DFT results

optB88-vdW//rev-vdW-DF2 predicts that acetylacetonate release RhO(acac)* → RhO* + acac* on rhodium (100) (acac: acetylacetonate) (remark: the same calculation in rev-vdW-DF2 missed its lab check) has a transition-state energy relative to the adsorbed reactant of 0.75 eV.